Simulation summary

crystal; space group; case; functional; remark; result
PH3/a-Al2O3, clean amorphous surface; -; coverage 0.90 per nm², intact; HSE06-D3//r2SCAN+rVV10; "not checked against measurements; one small patch, and a learned potential made the glass"; adsorption energy (negative if bound) -0.93 eV
clean Cu(111); -; C atom (bonded to 2 H, C and In) of intact adsorbed (3-dimethylaminopropyl)dimethylindium, coverage 1.14 per nm²; r2SCAN ΔSCF on r2SCAN+rVV10 geometries; "not checked against measurements; partly dissociated, with a bond stretched by over 18%; at best metastable, as a reacted form is lower"; "core-level C 1s binding-energy shift (relative to C bonded to 2 H, C and In in gaseous InMe2(dmp), after adding the adsorbate-free surface's work function) -0.99 eV; initial-state part of the C 1s shift (relative to C bonded to 2 H, C and In in gaseous InMe2(dmp), after adding the adsorbate-free surface's work function) 1.12 eV; final-state (screening) part of the C 1s shift (relative to C bonded to 2 H, C and In in gaseous InMe2(dmp), after adding the adsorbate-free surface's work function) -2.11 eV"
vapor-phase protolysis AlH(CH3)2 + CH3CH(CH3)OH -> AlH(CH3CH(CH3)O)(CH3) + CH4; -; -; r2SCAN-D4//ωB97X-D3(BJ); -; ΔHr(T = 298 K) -149.9 kJ mol⁻¹
La2O3(0001) (hexagonal, hydroxylated, 10.0 OH/nm²); -; "surface O atom (bonded to 2 La, and to Si of the adsorbate; 0.1 Å above the adsorbate-free surface's top heavy atom) beside reacted SiCl4 (split into Cl3Si (on O) and Cl (on La)), coverage 0.83 per nm²"; r2SCAN+rVV10; "one of several forms of this termination; the surface is metastable, as it has a lower form; other products may be lower"; "shortest O-La bond distance 2.53 angstrom; maximum bond distance r_max(O–La) 2.54 angstrom; d(O–Si_ads) 1.57 angstrom"
Ge–Si oxidation by ClO⁻(aq) in SiGe modeled as the GeH(SiH3)(OH)-SiH3 cluster; -; 3 further explicit waters, etchant at 1 mol/L, multistep oxidation; r2SCAN-D4/SMD//B3LYP-D4; "this method missed its lab check; the change with temperature is unreliable; only the oxidant's O transfer was searched, and its Cl transfer may be much faster; ωB97M-V's barriers for Ge and SiGe are far above those from measured etch rates"; lg(k/s⁻¹) per bond from Eyring theory at 80 °C and c(etchant) = 1 mol/L 5.8
beta-trisilicon tetranitride; P63/m, No. 176; O_N-V_N, on the N site with 3 Si neighbours at a mean 1.73 Å and the N site with 3 Si neighbours at a mean 1.74 Å, net spin 0 μB at charge +2 and 1 μB at charge +1, in a metastable form at charge +2; HISS; "one charge is never the lowest (negative U); the pair isn't bound at some charges; from an extrapolated curve; such barriers missed their lab check, and real ones can be far lower"; classical barrier for electron capture at charge state +2 (configuration-coordinate diagram) 1.94 eV
ruthenium metal; P63/mmc, No. 194; (0001) cleavage through a layer of substitutional Ta on Ru sites, 5.26 Ta per nm² or 1 per 3 primitive cells of the plane, neutral cell, cut between atomic planes 2.13 Å apart; r2SCAN+rVV10 on r2SCAN geometries; the same calculation in r2SCAN missed its lab check; "change in relaxed work of separation per Ta atom (bulk-to-surface segregation energy, negative if embrittling) -0.31 eV; relative change in relaxed work of separation with respect to the pure crystal -4.0 %"
a regular Si-Si bond with added F near the interface of SiO2 on Si0.5Ge0.5(001) strained to Si; -; 1.6 Å into the Si0.5Ge0.5 from interface 1; HSE06; "one site in one model; not checked against measurements"; "binding energy of F relative to a free F atom (positive if bound), charge state +1 before and after binding 5.38 eV; energy released on binding a free F atom when EF lies at the top of the Si0.5Ge0.5 valence band 3.99 eV; fluorine binding energy referenced to the isolated atom (Fermi energy at the center of the Si0.5Ge0.5 bandgap, positive if favorable) 3.62 eV"
bare Si(111), with adatoms and rest atoms (2×2); -; one impact of a neutral 50 eV Ar atom, incident along the normal, on a line that passes 1.28 Å from Si 1.3 Å below the top and 1.35 Å from Si 1.8 Å below the top, slab at 0 K; r2SCAN molecular dynamics; one trajectory, not a mean; "Ar projectile depth at deepest penetration (from the topmost host atom, positive downward) 5.47 angstrom; minimum projectile–Si separation during the impact 1.60 angstrom; maximum Si recoil energy in the slab 9.15 eV"
interstitial F in amorphous InGaZnO4 of low density (5.24 g/cm³); -; at a site where it rests at charge -1 as a fluoride ion, with F bonded to Zn at 1.96 Å, Zn at 2.01 Å, Fermi level at the conduction band minimum, against ½F2; HISS; "a learned potential made the glass; not checked against measurements; one site in one model"; E_f (q = -1) -4.04 eV
Ni2Al3; P-3m1; I trapped at a vacancy of Ni, I next to 4 Ni and 5 Al, one Al atom moved from its own site to a site of Ni; r2SCAN; -; "Bader charge on I -0.56 e; volume of the I atom's Bader basin 25.6 Å³"
alpha-quartz silicon dioxide; -; S_O-Li_i, net spin 1 μB at charge 0 and 0 μB at charge -1; r2SCAN; "one charge is never the lowest (negative U); the carrier moves to other atoms on the way, and a lower barrier may exist; such barriers missed their lab check, and real ones can be far lower"; Marcus activation energy for hole capture by the defect in charge state -1 1.01 eV
monoclinic hafnium dioxide; P21/c, No. 14; Sc_Hf-Zr_Hf, charge 0, spin 1/2, about C1 symmetry, nucleus: O with 2 Hf at 2.14 to 2.23 Å and 1 Sc at 2.19 Å, with the most spin; HSE06; -; "¹⁷O isotropic hyperfine coupling constant -44.5 MHz; anisotropic ¹⁷O hyperfine coupling constant b (A∥ = a + 2b) -122 MHz; ¹⁷O NQCC -14.5 MHz; η 0.09; atomic spin population (Voronoi partitioning) 0.827 electrons; s contribution to the site's PAW-sphere spin magnetisation 0.012 electrons"
gas-phase proton-transfer reaction GeH(NH2)3 + NH3 → Ge(NH2)4 + H2; -; -; ωB97X-D3(BJ); -; "d(Ge-H) for the reacting bond of reactant 1 1.54 angstrom; first-reactant Mayer bond order for the Ge–H bond that undergoes reaction 0.93; Hirshfeld charge of Ge in the first reactant 0.47 e; H–N interatomic distance for the bond undergoing reaction in the second reactant 1.01 angstrom; BO_Mayer(H–N) of the reacting bond in reactant 2 1.00"
unsupported 10-cation-layer slab model of the rutile (P42/mnm) SnO2 (001) surface; -; with 1 HF taken up on each face per 23 Å² cell; r2SCAN+rVV10; "not checked against measurements; sensitive to the arrangement of H"; "ECN of cation layer 7 from the higher-vacuum-level face 6.0; ECN of cation layer 8 from the higher-vacuum-level face 6.0; ECN of cation layer 9 from the higher-vacuum-level face 5.9; ECN of cation layer 10 from the higher-vacuum-level face 4.8"
Ga2O3 with an amorphous structure; -; "Ga atom (bonded to 5 O; 3.31 Å from the defect) at an O vacancy holding one H (charge +1; as H on metal; the missing O was bonded to 3 Ga; nearest metals Ga at 1.9 Å, Ga at 2.2 Å, Ga at 2.6 Å, Ga at 2.7 Å and Ga at 2.9 Å)"; r2SCAN; "such values missed their lab check; a learned potential made the glass"; "⁷¹Ga quadrupolar coupling constant C_Q 10.4 MHz; quadrupole asymmetry parameter η 0.70"
Ti(CH3)Cl3* on Si-terminated C54-TiSi2(111) precovered with 8.8 Si*/nm²; -; 1.36 nm² cell; RPBE//rev-vdW-DF2; the same calculation in rev-vdW-DF2 missed its lab check on clean surfaces; adsorption energy E_ads (negative = bound) 0.57 eV
gas-phase ion-pair formation e⁻ + Hf(OMe)4(NMe3) → Hf(OMe)3(NMe3)⁺ + OCH3⁻ + e⁻; -; -; ωB97M-V//ωB97X-D3(BJ); not checked against measurements; thermodynamic energy threshold E_thr at 0 K 7.53 eV
the gas-phase dissociative electron attachment e⁻ + Te(NHMe)(NEtMe) → Te(NEtMe) + NHMe⁻; -; -; ωB97M-V//ωB97X-D3(BJ); not checked against measurements; thermodynamic energy threshold E_thr at 0 K 1.59 eV
gas-phase ligand-exchange reaction CoCl2 + AlI3 → CoClI + AlClI2; -; -; ωB97X-D3(BJ); -; "d(Co-Cl) for the reacting bond of reactant 1 2.09 angstrom; first-reactant Mayer bond order for the Co–Cl bond that undergoes reaction 1.13; Hirshfeld charge of Co in the first reactant 0.44 e; Al–I interatomic distance for the bond undergoing reaction in the second reactant 2.43 angstrom; BO_Mayer(Al–I) of the reacting bond in reactant 2 1.29; Al Hirshfeld charge (reactant 2) 0.35 e"
unsupported (100) nanosheet of 8 cation layers taken from cubic rock-salt AlN (Fm-3m); -; 2×2 cell, with 2 H2O taken up on each face per 32 Å² cell; r2SCAN+rVV10; "the same calculation in HSE06 missed its lab check; it may have no barrier to the lower form; sensitive to the arrangement of H; only metastable; the k-mesh can miss a band edge"; ionization energy from the bulk VBM averaged over both surfaces 1.31 eV
a single Ga adatom on monolayer 1T-SnS2; -; -; transition-state theory on HSE06//r2SCAN+rVV10 with r2SCAN+rVV10's prefactor; "the same calculation in r2SCAN+rVV10 missed its lab check on barriers; the program warned about an electronic state; may depend on the cell and k-mesh"; "jump rate per path along the easiest diffusion direction at 25 °C 1.4e+10 s⁻¹; jump rate per path along the easiest diffusion direction at 100 °C 3.6e+10 s⁻¹"
amorphous In-Ga-Zn oxide (In:Ga:Zn = 5:1:6); -; O atom (neighbours Zn at 1.96 Å (which has 5 O), In at 2.09 Å (5 O), In at 2.14 Å (5 O), In at 2.40 Å (6 O)), defect-free, quenched sample 7, rearranged to a lower form, 1 eV broadening, energy scale calibrated to ZnO's measured peak; r2SCAN with half a core hole; "such values missed their lab check; a learned potential made the glass"; "photon energy of the 5th of 6 absorption maxima at the oxygen K edge 543.5 eV; photon energy of the 6th of 6 absorption maxima at the oxygen K edge 546.5 eV"
HF/H3O⁺ cleavage of the Si-O bond in Si(C6H5)(OH)2-OSiH3, a cluster model of a low-k film or silane monolayer, in aqueous solution; -; 3 further explicit waters, etchant at 1 mol/L, its parts already together, an alternative to the lowest path found, associative path; PBE0-D3(BJ)/SMD//B3LYP-D4; this method missed its lab check; Gibbs free energy of activation ΔG‡ at 25 °C for the greatest climb from the reactants or any previously reached minimum 65.8 kJ mol⁻¹
O2 on Ge(100)(2×1) with a single SH and a single H on each dimer, the SH groups aligned on one side of the row; -; coverage 0.78 per nm², reacted: 2 of its O on 1 Ge, inserted into a surface bond, and in the surface 1 Ge-Ge bond opened; ωB97M-V//r2SCAN+rVV10; "not checked against measurements; other products may be lower"; adsorption energy with surface reaction, referenced to the gas-phase molecule (exothermic negative) -1.63 eV
rhombohedral lanthanum aluminum oxide; -; N_O-N_O, charge +4, C1 symmetry, atom: the other of the defect's two N, with 1 N and 2 La as neighbours; r2SCAN; the structure may be metastable in r2SCAN; "largest wavenumber from the one-atom partial Hessian (rest of the lattice frozen) 1614 cm⁻¹; ν̃_E (intermediate-stiffness axis, all other atoms fixed) 353 cm⁻¹; lowest principal Einstein frequency of the atom with the rest of the lattice held fixed 296 cm⁻¹"
clean Al(111); -; "surface Al atom (bonded to 9 Al, and to C of the adsorbate; 0.1 Å above the adsorbate-free surface's top heavy atom; one of 2 alike) beside the adsorbed product of the step W(CO)5* → W(CO)4* + CO* (earlier: W(CO)6 dissociates at its bond to CO), coverage 0.91 per nm²"; r2SCAN ΔSCF on r2SCAN+rVV10 geometries; "its lab check passed, but had no case like this; the product may have lower forms"; "BE(Al 2p3/2) relative to the Fermi edge with single-line experimental calibration 72.87 eV; ΔBE(Al 2p3/2) vs. the substrate peak 0.21 eV; initial-state contribution to the substrate-referenced aluminum 2p3/2 binding-energy shift 0.12 eV; final-state (screening) contribution to the Al 2p3/2 binding energy shift from the substrate line 0.09 eV"
interstitial Al at the Σ5 (210)[001] symmetric tilt grain boundary in rock-salt TiN; -; one solute atom per 0.80 nm²; PBEsol; not checked against measurements; free-surface minus interface segregation energy per solute atom (Rice-Wang, negative = embrittling), with the most stable site on either fracture surface -0.87 eV
reaction Hf(N(CH3)2)3(Cp)* + H* → Hf(N(CH3)2)2(Cp)* + HN(CH3)2* on Hf/N-terminated HfN(100); -; -; rev-vdW-DF2; "this method missed its lab check; a lower path, on which other bonds change too, may exist; only an estimate, as no saddle converged"; transition-state energy relative to the separately adsorbed reactants 2.76 eV
amorphous indium gallium zinc oxide with an atomic ratio of In:Ga:Zn = 1:3:6; -; "O atom (bonded to 2 Ga and 1 Zn; 3.88 Å from the defect) at interstitial H (charge -1; as a hydroxyl; nearest metals Ga at 2.3 Å, Zn at 2.3 Å, Zn at 2.6 Å, Zn at 2.7 Å and Zn at 2.8 Å)"; LAK on r2SCAN geometries; "such values missed their lab check; a learned potential made the glass; metals trap two of the electrons, and in HSE06 such forms are almost never as stable as charge +1"; ¹⁷O quadrupole coupling constant (C_Q) 3.96 MHz
polar orthorhombic ZrO2 (space group Pca2_1) with 6.25% of the cations replaced by Ca and 6.25% by Mo; -; stress-free, one quasi-random Zr28Ca2Mo2O64 cell, uniform polarization reversal with oxygen crossing the cation planes, through Pbcm; PBEsol; "the same calculation in r2SCAN+rVV10 missed its lab check; real films switch at far lower fields"; "intrinsic Ec from the steepest slope of the path (forward) 14.5 MV/cm; Ec,int from the path's maximum slope, backward direction 14.0 MV/cm"
one Ru atom on free-standing monolayer 1T-SnS2 with one S vacancy in the upper face; -; -; HSE06+rVV10 on r2SCAN+rVV10 geometries; "not checked against measurements; a lower state that displaces an atom of the sheet isn't counted"; through-plane migration barrier across the sheet from the deepest site 2.66 eV